First-principles data

According to r²SCAN, a neutral palladium vacancy defect in Heusler Pd<sub>2</sub>TiIn (palladium-rich environment) has an energy of formation with atoms fixed at their unrelaxed positions of 1.58 eV and a change in total magnetic moment of 0.0 μ_B.

According to r²SCAN, a neutral O vacancy in 4H-BaRuO3 (space group P63/mmc) (site 6h at 0.82 0.64 0.25, O-rich) has an energy of formation with atoms fixed at their unrelaxed positions of 3.62 eV and a change in total magnetic moment of 0.0 μ_B.

At the r²SCAN+rVV10 level, a neutral barium vacancy defect in BaPTe<sub>3</sub> (space group P2<sub>1</sub>/c) (barium-rich environment) shows an energy of formation with atoms fixed at their unrelaxed positions of 6.74 eV.

According to r²SCAN, a neutral tin vacancy defect in pyrochlore lanthanum stannate (tin-rich environment) has an energy of formation with atoms fixed at their unrelaxed positions of 13.48 eV and a change in total magnetic moment of 2 μ_B.

According to r²SCAN, a neutral iron vacancy defect in Fe-Ni-Pt compound FeNiPt<sub>2</sub> (space group P4/mmm) (iron-rich environment) has an energy of formation with atoms fixed at their unrelaxed positions of 1.45 eV and a change in total magnetic moment of -3.8 μ_B.

At the r²SCAN+rVV10 level, a neutral sulfur vacancy defect in suredaite (PbSnS<sub>3</sub>) (Wyckoff 4c, x = 0.29, y = 0.25, z = 0.71, sulfur-rich) shows an energy of formation with atoms fixed at their unrelaxed positions of 2.45 eV and a change in total magnetic moment of 0.0 μ_B.

According to r²SCAN+rVV10, a neutral Hf vacancy in La3HfBi5 (space group P63/mcm) (Hf-rich) has an energy of formation with atoms fixed at their unrelaxed positions of 2.28 eV.

At the r²SCAN level, a neutral P vacancy in NaIr2P2 (space group I4/mmm) (P-rich) shows an energy of formation with atoms fixed at their unrelaxed positions of 2.16 eV and a change in total magnetic moment of 0.0 μ_B.

According to r²SCAN, a neutral sulfur vacancy defect in Y<sub>6</sub>Ge<sub>3</sub>SeS<sub>2</sub> (space group C2/m) (sulfur-rich environment) has an energy of formation with atoms fixed at their unrelaxed positions of 5.24 eV.

According to r²SCAN, a neutral calcium vacancy defect in Ca<sub>2</sub>Ir<sub>2</sub>B (calcium iridium boride) (space group Immm) (calcium-rich environment) has an energy of formation with atoms fixed at their unrelaxed positions of 2.17 eV and a change in total magnetic moment of 0.0 μ_B.

According to r²SCAN, a neutral P vacancy in CuAu-ordered InGaP2 (space group P-4m2) (P-rich) has an energy of formation with atoms fixed at their unrelaxed positions of 3.77 eV.

At the r²SCAN level, a neutral oxygen vacancy defect in Gd<sub>2</sub>Mo<sub>3</sub>O<sub>12</sub> (gadolinium molybdate) (space group C2/c) (Wyckoff position 8f (0.11, 0.21, 0.41), in the O-rich limit) shows an energy of formation with atoms fixed at their unrelaxed positions of 4.97 eV and a change in total magnetic moment of 0.0 μ_B.

According to r²SCAN, a neutral O vacancy in orthorhombic LaScO3 (space group Pnma) (site 4c at 0.47 0.25 0.6, O-rich) has an energy of formation with atoms fixed at their unrelaxed positions of 6.96 eV and a change in total magnetic moment of 0.0 μ_B.

At the r²SCAN level, a neutral oxygen vacancy defect in cubic zirconium oxysulfide (oxygen-rich environment) shows an energy of formation with atoms fixed at their unrelaxed positions of 6.09 eV and a change in total magnetic moment of 0.0 μ_B.

According to r²SCAN+rVV10, a neutral H vacancy in C10H14Cl4CoN4 (space group C2/c) (site 8f at 0.23 0.41 0.9, H-rich) has an energy of formation with atoms fixed at their unrelaxed positions of 2.46 eV.

At the r²SCAN level, a neutral tungsten vacancy defect in Ta-W compound TaW<sub>7</sub> (space group Im-3m) (Wyckoff 8c, x = 0.25, y = 0.25, z = 0.25, tungsten-rich) shows an energy of formation with atoms fixed at their unrelaxed positions of 4.25 eV and a change in total magnetic moment of 0.0 μ_B.